| Crystal | Space group | Theory | Result |
|---|---|---|---|
| Ga1 Ge3 Ni4 | Pmc21 | DFT (r2SCAN) | Im ε_inter at ħω = 3 eV 10; Im ε_inter at ħω = 5 eV 14 |
| Ho3In5 | Cmcm | DFT (r2SCAN) | Im ε_inter at ħω = 3 eV 14; Im ε_inter at ħω = 5 eV 8.0 |
| Ca8 Mg2 Pt1 | C2/m | DFT (r2SCAN) | Im ε_inter at ħω = 0.5 eV 85; Im ε_inter at ħω = 0.75 eV 40; Im ε_inter at ħω = 1 eV 23; Im ε_inter at ħω = 1.25 eV 14; Im ε_inter at ħω = 1.5 eV 8.7; Im ε_inter at ħω = 2 eV 5.5 |
| Al1 C2 Ta4 | Cmcm | DFT (r2SCAN) | Im ε_inter at ħω = 3 eV 15; Im ε_inter at ħω = 5 eV 11 |
| Ba1 Pd1 | Cmcm | DFT (r2SCAN) | Im ε_inter at ħω = 3 eV 12; Im ε_inter at ħω = 5 eV 3.7 |
| Mg6PtIn | R-3m | DFT (r2SCAN) | Im ε_inter at ħω = 3 eV 9.6; Im ε_inter at ħω = 5 eV 3.0 |
| B1 Cr1 V1 | Cmcm | DFT (r2SCAN) | Im ε_inter at ħω = 3 eV 23; Im ε_inter at ħω = 5 eV 11 |
| Ag4 Al1 Au7 | P-3m1 | DFT (r2SCAN) | Im ε_inter at ħω = 3 eV 5.8; Im ε_inter at ħω = 5 eV 4.5 |